Computed values

Calculations on Al4N3P in P-6m2 with r²SCAN+rVV10 yield a mean electron mass of 0.13 m_e. Calculations on tetragonal PbCaTi2O6 in I-42m, tetragonal (in the PbCaHf2O6 lattice) with SCAN (remark: doubtful) yield a mean electron mass of 0.89 m_e. With LAK, we obtain for orthorhombic ZrSi2O6 in C222, orthorhombic (under an applied pressure of 6 GPa) a mean electron mass of 0.57 m_e. With AM05, we obtain for wurtzite AlSb in P63mc (+2.25% biaxial strain in the (0001) plane, other dimensions held) a mean electron mass of 0.15 m_e. In experiments on unstrained AlSb (zincblende, F-43m), the electron mass is 0.39 m_e (X minimum). With DFT (PBE), we obtain for rhombohedral Na2Sn2O3 in R-3m, rhombohedral a mean electron mass of 0.31 m_e. Calculations on cubic Bi2Sn2O7 with DFT (PBE) yield a mean electron mass of 0.39 m_e. With SCAN, we obtain for hexagonal PbFCl in P63/mmc, hexagonal (uniaxially strained by +0.5% along [0001]) (remark: doubtful) a mean electron mass of 0.42 m_e. Calculations on tetragonal Sc2Y3GaN6 in P4mm, tetragonal with DFT (PBE) (remark: doubtful: the gap is so narrow that the bands may be inverted) yield a mean electron mass of 0.21 m_e.